{"formula": "TiScSi(001) surface", "sg": "P4/nmm", "case": "thickness t = 14.3 Å", "xc": "PET-OMat-S (machine-learned potential)", "surface energy σ [J/m^2]": 0.81}
{"formula": "In₃Ru", "case": "(100) thin film, approx. thickness 7 Å, Ga instead of the outermost In", "xc": "DFT (LDA)", "mean density of states in a window of roughly ±0.2 eV centred on E_F [states/eV per atom]": 0.312}
{"formula": "palmierite-type Nb₂Ba₃O₈", "sg": "R-3m", "xc": "HSE12", "theoretical maximum bandgap in the neighbourhood of the Fermi energy [eV]": 6.624, "theoretical gap between the highest occupied and lowest unoccupied levels [eV]": 6.624}
{"formula": "SnNi₂S₄", "sg": "Fd-3m", "xc": "DFT (LDA)", "volume per atom [A^3/atom]": 17.2}
{"formula": "C14 Laves phase Tc₂Sc(10-10) surface", "sg": "P6₃/mmc", "case": "thickness t = 4.5 Å", "xc": "WC", "E_vac − E_F [eV]": 3.76}
{"formula": "Ta₄ZrHf", "sg": "F-43m", "xc": "DFT-PBEsol", "mean density of states in a window of roughly ±0.4 eV centred on E_F [states/eV per atom]": 1.747}
{"formula": "alpha′-digallium trisulfide", "sg": "Cc", "case": "bismuth at the sulfur position (BiS) (site 2 of 3), substitution level 1/18", "xc": "DFT (LDA)", "remark": "doubtful", "M_tot per cell [Bohr magnetons]": 0.332, "maximum local spin moment [Bohr magnetons]": 0.158}
{"formula": "Nb10LiGa7", "sg": "P1", "case": "middle pair", "xc": "DFT-r2SCAN", "remark": "doubtful: the cells may differ in a second way, such as a distortion that only some of them made, so their differences needn't come from the stated change", "binding energy E_b of the defect pair (negative for attraction) [eV]": 0.001}
{"formula": "ScKS₂(11-20) surface", "sg": "R-3m", "case": "thickness t = 5.7 Å", "xc": "DFT (LDA)", "conduction band minimum below the vacuum level [eV]": 3.10}
{"formula": "Ga₄In₃AsSb₆", "sg": "Cm", "case": "neutral indium on the antimony site (InSb) (site 1 of 6), relative to the pure elements, supercell of 42 atoms", "xc": "DFT-r2SCAN", "remark": "doubtful: it includes the strain energy of another functional's geometry", "energy of formation [eV]": 1.46}
{"formula": "Ge₆SiC", "sg": "R3m", "case": "neutral missing germanium atom (VGe) (site 1 of 6), relative to the pure elements, supercell of 32 atoms", "xc": "DFT-PBEsol", "energy of formation [eV]": 1.84}
{"formula": "TiS", "sg": "P63/mmc", "xc": "DFT-HSE06", "mean density of states in a window of roughly ±0.4 eV centred on E_F [states/eV per atom]": 0.397}
{"formula": "trirutile zinc tantalate", "case": "germanium at the zinc position (GeZn), substitution level 1/4", "xc": "DFT-r2SCAN", "substitutional energy [eV]": 2.23}
{"formula": "Ga₃BAs₄", "sg": "P3m1", "case": "neutral missing arsenic atom (VAs) (site 3 of 4), relative to the pure elements, supercell of 32 atoms", "xc": "DFT-r2SCAN", "energy of formation [eV]": 3.14}
{"formula": "In6AlSb7", "sg": "P1", "case": "neutral Sb vacancy (site 1 of 7), 28-atom cell, from the pure elements", "xc": "OFR2", "remark": "doubtful: it includes the strain energy of another functional's geometry", "energy of formation [eV]": 2.68}
{"formula": "copper sulphate (CuSO₄)", "case": "nitrogen at the oxygen position (NO) (1-fold site) in a sheet, substitution level 1/16", "xc": "DFT-HSE06", "remark": "not the ground state; doubtful", "conduction band minimum below the vacuum level [eV]": 7.63}
{"formula": "Cu2TlAlSe4", "sg": "I-42m", "case": "Mn substituting for Cu, 1 in 8", "xc": "DFT-r2SCAN", "lattice constant a [angstrom]": 5.849, "c-axis lattice parameter [angstrom]": 11.25, "average of the 4 shortest interatomic distances from the doping site [angstrom]": 2.532, "relative change in mean atomic volume [%]": 2.086}
{"formula": "TaCu₂LiSe₂S₂", "sg": "P2", "xc": "DFT-PBEsol", "volume per atom [A^3/atom]": 23.2}
{"formula": "Ge5Se6", "sg": "C2/m", "xc": "SG4", "mean density of states in a window of roughly ±0.4 eV centred on E_F [states/eV per atom]": 0.411}
{"formula": "SnPbK₂As₂(11-20) surface", "sg": "P3m1", "case": "thickness t = 8.4 Å", "xc": "DFT-HSE06", "mean NN distance [angstrom]": 2.873, "extent of the slab's atomic coordinates along the surface normal [angstrom]": 7.381, "shortest interatomic distance d_min [angstrom]": 2.606}
{"formula": "Al₄PtCo₃", "sg": "Im-3m", "xc": "RPA@PBEsol", "remark": "doubtful: it includes the strain energy of another functional's geometry", "formation energy per atom [eV/atom]": -0.58}
{"formula": "GaRh₈Y₃", "sg": "Cm", "case": "neutral missing yttrium atom (VY) (next to 3 Ga, 12 Rh and 1 Y), cell size N_atoms = 36", "xc": "DFT-PBEsol", "mean density of states in a window of roughly ±0.4 eV centred on E_F [states/eV per atom]": 0.871}
{"formula": "Sr3SSe2", "sg": "P-3m1", "case": "(11-20) surface, 4.3 Å film", "xc": "DFT-PBEsol", "surface energy σ [J/m^2]": 0.69}
{"formula": "Ge₂N₂O", "sg": "Cm", "case": "zinc at the germanium position (ZnGe), substitution level 1/12", "xc": "r²SCAN+D3(BJ)-ATM", "M_tot per cell [Bohr magnetons]": 2, "maximum local spin moment [Bohr magnetons]": 0.660}